{"formula": "triclinic CdZn₃Au₂Ga₂S₈", "sg": "#1", "xc": "HSE06", "theoretical direct band gap [eV]": 2.61}
{"formula": "trigonal terbium oxyselenide (Tb₂O₂Se)", "sg": "#164", "xc": "r2SCAN", "remark": "4f levels left out", "theoretical direct band gap [eV]": 2.87}
{"formula": "orthorhombic Sr₂ZnS₃", "sg": "#62", "xc": "HSE06", "theoretical direct band gap [eV]": 3.37, "theoretical SOC-corrected band gap [eV]": 3.36}
{"formula": "rhombohedral Ca₂P₂Se₆", "sg": "#148", "xc": "HSE06", "theoretical direct band gap [eV]": 3.27}
{"formula": "Ba2Bi2O5", "sg": "P21/c", "xc": "HSE06", "theoretical direct band gap [eV]": 3.00, "theoretical SOC-corrected band gap [eV]": 2.81}
{"formula": "tetragonal ZnGaAlS₄", "sg": "#82", "xc": "HSE06", "theoretical direct band gap [eV]": 4.13}
{"formula": "tetragonal Zn₂SiTe₄", "sg": "#121", "xc": "HSE06", "theoretical direct band gap [eV]": 2.30, "theoretical SOC-corrected band gap [eV]": 1.67}
{"formula": "cubic zinc rhodium oxide (ZnRh₂O₄)", "sg": "#227", "xc": "HSE06", "theoretical direct band gap [eV]": 2.92, "theoretical SOC-corrected band gap [eV]": 2.94, "mass density [g/cm³]": 7.26, "energy relative to competing phases [meV/atom]": -84, "measured": "band gap = 2.2 eV (spinel, approximate), band gap = 2.1 eV (normal spinel, approximate value, ligand-field gap)"}